Simulation summary

| Crystal | Case | Method | Remark | Result |
|---|---|---|---|---|
| third transition state in the aqueous cleavage of the Si-O bond of SiF3-OSn(OH)3 (a cluster model of a silicate of Sn) by water (helped by H3PO4) | 3 further explicit waters, etchant at 1 mol/L, associative path; at this point: H transfer | B3LYP-D4/C-PCM | - | Si-O distance (bond to the leaving group) 1.683 Å; magnitude of the imaginary frequency 662 cm-1 |
| first transition state in the aqueous cleavage of the Si-O bond of Si(CH3)2(OH)-OSiH3 (a cluster model of a low-k organosilicate) by HO2⁻ (keeping its O-O bond) | 3 further explicit waters, etchant at 1 mol/L, associative path; at this point: Si-O forms | B3LYP-D4/C-PCM | - | Si-O distance (bond to the leaving group) 1.718 Å; magnitude of the imaginary frequency 72 cm-1; Si-O distance (forming bond) 2.305 Å; angle between the forming bond and the bond to the leaving group 172 degrees |
| the first transition state in the aqueous cleavage of the Si-O bond of Si(OH)2-O in the ring Si(OH)2O(SiH2O)2 (a cluster model of strained SiO2) by HF2⁻ with NH4⁺ | 3 further explicit waters, etchant at 1 mol/L, its parts already together, associative path; at this point: Si-F forms and H transfer | B3LYP-D4/C-PCM | - | Si-O distance (bond to the leaving group) 1.647 Å; magnitude of the imaginary frequency 157 cm-1; Si-F distance (forming bond) 2.221 Å; angle between the forming bond and the bond to the leaving group 83 degrees |
| the second transition state in the aqueous cleavage of the Si-O bond of Si(OH)3-OAs(OH)2 (a cluster model of arsenic-doped oxide) by two HF | 3 further explicit waters, etchant at 1 mol/L, its parts already together, associative path; at this point: 2 H transfers | B3LYP-D4/C-PCM | - | Si-O distance (bond to the leaving group) 1.794 Å; magnitude of the imaginary frequency 636 cm-1 |
| fourth first-order saddle point for rupture of the Si-O bond of the SiF3-OSi(OH)3 cluster (a model of SiO2) by F⁻ in aqueous solution | 6 further explicit waters, etchant at 1 mol/L, associative path; at this point: H transfer | B3LYP-D4/C-PCM | - | Si-O distance (bond to the leaving group) 1.854 Å; magnitude of the imaginary frequency 547 cm-1 |
| the second transition state in the aqueous cleavage of the Si-O bond of Si(CH3)(OH)2-OSi(OH)3 (a cluster model of a low-k organosilicate) by F⁻ with NH4⁺ | 3 further explicit waters, etchant at 1 mol/L, its parts already together, associative path; at this point: Si-O breaks | B3LYP-D4/C-PCM | - | Si-O distance (bond to the leaving group) 2.315 Å; magnitude of the imaginary frequency 159 cm-1 |
| second transition state in the aqueous cleavage of the Si-O bond of Si(C(CH3)3)(OH)2-OSiH3 (a cluster model of a low-k film or a silane's monolayer) by HF | 3 further explicit waters, etchant at 1 mol/L, associative path; at this point: H transfer | B3LYP-D4/C-PCM | - | Si-O distance (bond to the leaving group) 1.876 Å; magnitude of the imaginary frequency 587 cm-1 |
| third intermediate in the aqueous cleavage of the Si-O bond of Si(OSiH3)3-OH (a cluster model of SiO2) by water (helped by NH3) | 3 further explicit waters, etchant at 1 mol/L, associative path; at this point: adduct | B3LYP-D4/C-PCM | a structure keeps a stray imaginary mode | Si-O distance (bond to the leaving group) 1.856 Å |
| third intermediate in the aqueous cleavage of the Si-O bond of SiF3-OGa(OH)2(H2O) (a cluster model of a silicate of Ga) by HF | 3 further explicit waters, etchant at 1 mol/L, associative path; at this point: adduct | B3LYP-D4/C-PCM | - | Si-O distance (bond to the leaving group) 1.821 Å |
| third transition structure of aqueous HF2⁻ cleaving the Si-O bond of Si(OSiH3)2(OH)-OH (SiO2 cluster model) with NH4⁺ present | 3 further explicit waters, etchant at 1 mol/L, its parts already together, associative path; at this point: Si-O breaks | B3LYP-D4/C-PCM | - | Si-O distance (bond to the leaving group) 2.241 Å; magnitude of the imaginary frequency 119 cm-1 |
| first transition state in the aqueous cleavage of the Si-O bond of SiF-O at a corner of the prism Si6O9, on the edge between its two triangles, whose other corners bear H (a cluster model of SiO2) by F⁻ | 3 further explicit waters, etchant at 1 mol/L, associative path; at this point: Si-F forms | B3LYP-D4/C-PCM | - | Si-O distance (bond to the leaving group) 1.620 Å; magnitude of the imaginary frequency 64 cm-1; Si-F distance (forming bond) 2.620 Å; angle between the forming bond and the bond to the leaving group 78 degrees |
| the third transition state in the aqueous cleavage of the Si-O bond of Si(NH2)3-OSiH3 (a cluster model of silicon oxynitride) by F⁻ with NH4⁺ | 3 further explicit waters, etchant at 1 mol/L, its parts already together, associative path; at this point: Si-F forms | B3LYP-D4/C-PCM | - | Si-O distance (bond to the leaving group) 1.673 Å; magnitude of the imaginary frequency 92 cm-1; Si-F distance (forming bond) 2.618 Å; angle between the forming bond and the bond to the leaving group 78 degrees |